First-principles data

compound; system; theory; remark; O 1s XPS binding energy shift vs. the mean over O atoms in the defect-free film [eV]
non-crystalline InGaZnO4; "O atom (neighbours Zn at 1.96 Å (which has 4 O), Zn at 2.03 Å (4 O), In at 2.19 Å (6 O), In at 2.23 Å (6 O); 2.58 Å from the defect) at an O vacancy (charge +2; the missing O was bonded to 1 Ga and 2 Zn; nearest metals Zn at 2.2 Å, Ga at 2.5 Å, Zn at 2.8 Å, Ga at 3.1 Å and Ga at 3.5 Å)"; HSE06 ΔSCF on r2SCAN geometries; "not checked against measurements; a learned potential made the glass; without the cell's charged background, about 0.2 eV higher per unit of positive charge"; -0.15